DFT results

At the PBEsol level, ordered W$_{0.5}$Mo$_{0.5}$O$_3$ (P4cc, tetragonal) (remark: doubtful) shows a CBM effective mass of 0.25 m_0.